Computed values

ordered Ga0.5Al0.5As (Cm), -0.75% [100] uniaxial strain
functional: GFN1-xTB (tight binding)
energy relative to the unstrained cell: 0.386 meV/atom
uniaxial stress, positive in tension: -0.714 GPa

LuAlO3 (P63/mmc), (10-10) plane strained biaxially by -0.5%
functional: PBEsol
energy relative to the unstrained cell: 0.627 meV/atom
mean in-plane stress, positive in tension: -1.520 GPa